{"compound": "Mg₂VO₃", "space_group": "I4/mmm", "system": "temperature: 300", "method": "r²SCAN+U", "share of the heat-carrying phonons' scattering that is by four-phonon collisions at 300 K by the Boltzmann equation in r2SCAN+U [%]": 8.3, "free path beyond which half of the heat is carried at 300 K by the Boltzmann equation in r2SCAN+U [nm]": 37.2, "rise in the lattice thermal conductivity in r2SCAN+U at 300 K with one isotope of each element [%]": 4.39}
{"compound": "PbMn₂O₆", "space_group": "P-31m", "system": "temperature: 300", "method": "r²SCAN+U", "share of the heat-carrying phonons' scattering that is by four-phonon collisions at 300 K by the Boltzmann equation in r2SCAN+U [%]": 3.3, "free path beyond which half of the heat is carried at 300 K by the Boltzmann equation in r2SCAN+U [nm]": 108.1}